{"compound": "rhombohedral SbI3", "space_group": "R-3", "system": "(0001) surface, ending in 3 I over 2 Sb", "method": "r2SCAN+rVV10", "surface energy [J/m2]": 0.1}
{"compound": "stibioclaudetite (SbAsO3)", "space_group": "P21/c", "system": "O vacancy, site 4e at 0.14 0.21 0.57, in the growth that favours it most", "method": "r2SCAN+rVV10 with HSE06 band edges", "remark": "further charges may be stable", "defect formation energy E^f for a mid-gap Fermi level [eV]": 1.09}
{"compound": "γ-Sr2GeSe4", "system": "aluminum-on-germanium substitution (AlGe)", "method": "r2SCAN+rVV10 with HSE06 band edges", "zero-phonon line energy E_ZPL for capture of an electron by the defect with charge 0 [eV]": 2.02, "reorganization energy for electron capture by the q = 0 defect [eV]": 0.74, "avg. phonon energy (e⁻ capture at q = 0) [meV]": 19, "lower bound on the electron–phonon coupling strength (Huang–Rhys S) for electron capture at defect charge 0": 38.1, "classical activation energy for non-radiative electron capture by a centre of charge 0 [eV]": 0.56, "luminescence peak if a centre of charge 0 captures an electron radiatively [eV]": 1.29}
{"compound": "Sr2CoTaO6", "space_group": "Fm-3m", "system": "interstitial hydrogen atom (H_i), in the growth limit that most favours this defect", "method": "r2SCAN with HSE06 band edges", "defect formation energy E^f for a mid-gap Fermi level [eV]": 0.84}